Calculated properties

| crystal | symmetry | system | functional | average linear CTE (300–1600 K, MD with a universal MLIP) [10⁻⁶/K] |
|---|---|---|---|---|
| MgVO2 | R-3m, rhombohedral | temperature: 1600 | PET-OMat, by classical dynamics | 16.2 |
| ScNi2Al2Si | Pmmn, orthorhombic | temperature: 1600 | PET-MAD, by classical dynamics | 14.8 |